Calculated properties

Compound & Case & Theory & Remark & Minimum bond distance r_min(Si–N) [angstrom] & Length of the longest silicon–nitrogen bond [angstrom] \\
\hline
amorphous Si3N4 surface with 4.3 NH2 and 4.3 NH groups per nm² & surface Si atom (bonded to 4 N; 3.6 Å below the adsorbate-free surface's top heavy atom) beside intact adsorbed Sn(NMe2)4, surface coverage 0.86 nm⁻² & r²SCAN+rVV10 & one small patch, and a learned potential made the glass; the surface is metastable, as it has a lower form; partly dissociated, with a bond stretched by over 18%; a bond of the surface opens & 1.73 & 1.78 \\